| formula | symmetry | system | measured | functional | remark | formation enthalpy [eV/atom] |
|---|---|---|---|---|---|---|
| KHfBr3 | P63/mmc | - | - | HSE | doubtful: it includes the strain energy of another functional's geometry | -1.36 |
| Ti5WZn2 | I4/mmm | - | - | HSE | doubtful: it includes the strain energy of another functional's geometry | -0.06 |
| ZnCd2HgTe4 | P-42m | - | - | MACE-MPA-0 (machine-learned potential) | - | -0.41 |
| Ba2ZrMnO6 | Fm-3m | - | - | HSE | not the ground state | -2.83 |
| Ge2Bi2S5 | P-3m1 | - | - | LDA | doubtful: it includes the strain energy of another functional's geometry | -0.38 |
| Y3IrCu2Al3 | P-62m | - | - | LDA | doubtful: it includes the strain energy of another functional's geometry | -0.60 |
| ordered In0.4Ga0.4Al0.2As | I-4m2 | - | - | r²SCAN | - | -0.45 |
| Ti3MoAl2 | Cmmm | - | - | PET-OMat-S (machine-learned potential) | - | -0.37 |
| LaAlPb2 | P-3m1 | - | - | SevenNet-0 (machine-learned potential) | - | -0.27 |
| Hf2CoSi2 | C2/m | - | - | PET-OMat-S (machine-learned potential) | - | -0.85 |
| Y2GeO5 | C2/c | - | - | LDA | doubtful: it includes the strain energy of another functional's geometry | -3.25 |
| BaEu2Cu6Al3 | C2/m | - | - | GGA-PBEsol | - | -0.22 |
| ordered ZnS0.2Se0.4Te0.4 | I-4m2 | - | - | PET-OMAD-S (machine-learned potential) | - | -0.57 |
| magnesium carbodiimide | P63/mmc | - | MgCN2 (R-3m): formation enthalpy -60.3 kcal/mol, or -0.654 eV/atom (298 K) | HSE | - | -0.64 |
| ordered In0.5Ga0.5B2As3 | Cm | - | - | r²SCAN | - | -0.03 |
| Nb4CoAs | P4/mcc | - | - | r²SCAN | - | -0.32 |
| NiAgAl2 | P4/mmm | - | - | MACE-MPA-0 (machine-learned potential) | - | -0.34 |
| Na2ThAs2 | P-3m1 | - | - | r²SCAN | - | -1.06 |
| Sc4PtIn3 | P4/mmm | - | - | AM05 | doubtful: it includes the strain energy of another functional's geometry | -0.67 |
| Ni3ZnAl2 | P4/mmm | - | - | HSE | doubtful: it includes the strain energy of another functional's geometry | -0.57 |
| TaPdNiTe3 | P21/m | sheet, 1 layer | - | HSE06+D3(BJ) | doubtful: it includes the strain energy of another functional's geometry | -0.29 |
| Sc8C2Bi3Pb | Amm2 | - | - | r²SCAN | - | -0.85 |
| YAgSSe | R-3m | - | - | r2SCAN+D3(BJ) | - | -1.51 |
| YBiO4 | P2/c | - | - | SevenNet-0+D3(BJ) (machine-learned potential) | - | -2.12 |
| Ca3STe2 | P63/mmc | - | - | LDA | doubtful: it includes the strain energy of another functional's geometry | -1.81 |
| Ni2CuIn | I4/mmm | - | - | r²SCAN | - | -0.07 |
| Sr2ZnHg2Al | P-6m2 | - | - | r²SCAN | - | -0.42 |
| Ti2V3Si4 | P21/c | - | - | r²SCAN | - | -0.76 |
| ZrSe2I2 | P-1 | - | - | r2SCAN+D3(BJ) | - | -1.19 |
| AgC2O2 | P21/c | - | - | HSE | doubtful: it includes the strain energy of another functional's geometry | -0.37 |
| ordered In0.5Ga0.5S | C2/c | - | - | LDA | doubtful: it includes the strain energy of another functional's geometry | -0.63 |
| Ca3IrAl3Si2 | P-62m | - | - | rev-vdW-DF2 | doubtful: it includes the strain energy of another functional's geometry | -0.57 |